Simulation summary

With r²SCAN, we obtain for β-Ga2O3 (C2/m) with Se on 2.78% of the O sites (1.6×10²¹ cm⁻³) (periodic array of neutral dopants, site beside 3 Ga (1 of them tetrahedral), at the undoped r2SCAN lattice, site symmetry m) (remark: not checked against measurements) an average Se nearest-neighbor distance of 2.315 Å, a minimum nearest-neighbor bond length d_min of Se of 2.259 Å, a max. Se NN distance of 2.343 Å, a Se off-centering distance of 0.52 Å and an average bond length of the replaced host atom before doping of 1.909 Å. Calculations on GaAs (F-43m) with Se on 6.25% of the As sites (1.4×10²¹ cm⁻³) (periodic array of neutral dopants, at the undoped r2SCAN lattice, site symmetry -43m) with r²SCAN (remark: not checked against measurements) yield an average Se nearest-neighbor distance of 2.556 Å, a Se off-centering distance of 0.00 Å and an average bond length of the replaced host atom before doping of 2.454 Å. Calculations on GaAs:Se (F-43m, N_Se = 3.4×10²⁰ cm⁻³, 1.56% of As sites) (periodically repeated neutral impurity with -43m point symmetry, at the pure host's r2SCAN lattice constants) with r²SCAN (remark: not checked against measurements) yield an average Se nearest-neighbor distance of 2.559 Å, a Se off-centering distance of 0.00 Å and an average bond length of the replaced host atom before doping of 2.454 Å. With r²SCAN, we obtain for P63mc GaN containing 1.2×10²¹ cm⁻³ of Se_N substitutional defects (2.78% of N sites) (periodically repeated neutral impurity with 3m point symmetry, at the pure host's r2SCAN lattice constants) (remark: not checked against measurements) an average Se nearest-neighbor distance of 2.309 Å, a minimum nearest-neighbor bond length d_min of Se of 2.302 Å, a max. Se NN distance of 2.330 Å, a Se off-centering distance of 0.05 Å and an average bond length of the replaced host atom before doping of 1.948 Å.